According to PBEsol, GaVC2 (P3m1, #156) has a lattice constant a of 3.394 Å, a density of 5.095 g/cm³, a mean distance to the nearest neighbour of 1.948 Å and a longest distance from Ga to its first shell of neighbours of 2.100 Å.
According to r²SCAN+D3(BJ), TiMo3S8 (P-6m2) has a lattice constant a of 3.204 Å, a lattice constant c of 24.45 Å, a density of 4.522 g/cm³, a mean distance to the nearest neighbour of 2.405 Å, a shortest distance from Mo to its first shell of neighbours of 2.408 Å and a longest distance from Mo to its first shell of neighbours of 2.408 Å.
At the PBEsol level, Pt6GeSi2 (P31m, #157) (+2.25% biaxial strain in the (0001) plane) shows a lattice constant a of 6.746 Å.
At the PBEsol level, Ca2Y2CAs2 (P-6m2, #187) shows a lattice constant a of 4.157 Å, a lattice constant c of 11.76 Å, a density of 3.961 g/cm³, a mean distance to the nearest neighbour of 2.658 Å, a shortest distance from Ca to its first shell of neighbours of 2.530 Å and a longest distance from Ca to its first shell of neighbours of 2.530 Å.
At the PBE level, PtNi3Si4 (Pmc2_1, #26) (-1% uniaxial strain along [100]) shows a lattice constant a of 3.356 Å, a lattice constant b of 11.55 Å, a lattice constant c of 5.350 Å, a density of 7.747 g/cm³, a mean distance to the nearest neighbour of 2.318 Å and a shortest distance from Ni to its first shell of neighbours of 2.288 Å.
At the PBE+U level, CsLiCoF4 (P2_1/c, #14) shows a lattice constant a of 5.790 Å, a lattice constant b of 9.377 Å, a lattice constant c of 11.43 Å and a β of the conventional cell of 119.9 °.
At the PBE+U level, Rb2MnNiF6 (R3m) shows a lattice constant a of 6.094 Å and a lattice constant c of 30.15 Å.
At the PBE+U level, GdAu3Ge (P4/nmm) shows a lattice constant a of 6.070 Å and a lattice constant c of 5.718 Å.
According to PBEsol, TaNb4C5 (C2/m, #12) (+1.5% uniaxial strain along [010]) has a lattice constant a of 10.38 Å, a lattice constant b of 3.191 Å, a lattice constant c of 7.672 Å, a density of 9.182 g/cm³, a mean distance to the nearest neighbour of 2.212 Å and a shortest distance from C to its first shell of neighbours of 2.202 Å.
According to PBEsol, Cd3PSb (P3m1, #156) (at 2 GPa) has a lattice constant a of 4.278 Å, a lattice constant c of 7.216 Å, a density of 7.113 g/cm³, a mean distance to the nearest neighbour of 2.734 Å and a mean distance from the Cd site to its first shell of neighbours of 2.961 Å.
At the r2SCAN level, TaVN2 (Amm2) (+0.8% biaxial strain in the (001) plane) shows a lattice constant a of 2.887 Å, a lattice constant b of 5.576 Å, a lattice constant c of 9.832 Å, a density of 10.91 g/cm³, a mean distance to the nearest neighbour of 2.116 Å and a shortest distance from N to its first shell of neighbours of 2.098 Å.
According to PBEsol, NbMoN2 (P-6m2, #187) (+2% biaxial strain in the (0001) plane) has a lattice constant a of 2.991 Å, a lattice constant c of 5.378 Å, a density of 8.645 g/cm³, a mean distance to the nearest neighbour of 2.182 Å, a shortest distance from Mo to its first shell of neighbours of 2.176 Å and a longest distance from Mo to its first shell of neighbours of 2.176 Å.
At the LDA level, TiTaSi4 (P2_1/m, #11) (+0.5% biaxial strain in the (001) plane) shows a lattice constant a of 7.027 Å, a lattice constant b of 3.575 Å, a lattice constant c of 6.995 Å, a density of 6.661 g/cm³, a mean distance to the nearest neighbour of 2.489 Å and a shortest distance from Ta to its first shell of neighbours of 2.603 Å.
At the PBE level, WTiO4 (Cmmm, #65) (+3.6% uniaxial strain along [100]) shows a lattice constant a of 6.926 Å, a lattice constant b of 6.942 Å, a lattice constant c of 2.831 Å, a density of 7.215 g/cm³, a mean distance to the nearest neighbour of 2.017 Å and a shortest distance from O to its first shell of neighbours of 2.014 Å.
At the PBE+U level, Ba3Mn2O5F2 (I4/mmm) shows a lattice constant a of 3.984 Å and a lattice constant c of 23.32 Å.
According to r2SCAN, Sn3SiO8 (P2/m, #10) (at 10 GPa) has a lattice constant a of 4.522 Å, a lattice constant b of 3.063 Å, a lattice constant c of 9.167 Å, a density of 6.701 g/cm³, a mean distance to the nearest neighbour of 1.919 Å and a shortest distance from Si to its first shell of neighbours of 1.710 Å.